DFT results

bismuth antimonate [Cmc2₁] by r²SCAN -> softest optical mode frequency at q = 0 (negative if unstable) 48.58 1/cm, average ε∞ 4.966, mean long-wavelength refractive index 2.228
ScPdAuSn [F-43m] by GGA-PBEsol -> atomic volume 18 Å³/atom